First-principles data

Task: estimate the GLLB-SC result for GeBi2Sb2S7 (#164).
Answer: harmonic mean of the directional hole effective masses 0.439 mₑ

Task: estimate the MACE-MPA-0 (machine-learned potential) result for EuMnO2 (R-3m) (+1% biaxial strain in the (0001) plane) (remark: not the ground state).
Answer: E_strained − E_unstrained 1.599 meV per atom and direction-averaged in-plane stress σip (positive for tension) 1.804 GPa

Task: estimate the RPBE result for α-LiAlO2 (R-3m) (-1% uniaxial strain along [0001]).
Answer: static dielectric constant 13

Q: What does PBEsol give for Ca3ZnF8 (#65) (-2.4% biaxial strain in the (100) plane)?
A: The a-axis length is 7.204 Å, the unit-cell parameter b is 6.986 Å, the cell parameter along the c axis is 6.716 Å, the calculated density is 3.317 g/cc, the mean nearest-neighbor separation is 2.105 Å and the shortest Ca–neighbor distance in the first coordination shell is 2.186 Å.

Q: What does PBEsol give for Sr2HfTiO6 (#123) (remark: doubtful)?
A: The harmonic mean of the directional hole effective masses is 1.204 mₑ.

Task: estimate the HSE06@PBE result for ordered Ge0.5Si0.5O2 (#65).
Answer: theoretical electronic band gap 5.0 eV

Task: estimate the LDA result for Ta3Co2NiSi3 (#156).
Answer: formation energy -0.4 eV per atom

Q: What does PBE give for Ba2N (#166)?
A: The N(E) within ~0.2 eV of EF is 0.605 states/eV per atom, the Fermi velocity averaged over the Fermi surface is 2.840 10⁵ m/s, the Drude plasma energy ħω_p averaged over directions is 2.074 eV, the free-carrier plasma energy in the ab plane is 2.478 eV, the Drude ħω_p (c-axis component) is 0.793 eV and the direction-averaged resistivity scaling figure of merit (ρ0λ) is 34.45 10⁻¹⁶ Ω m².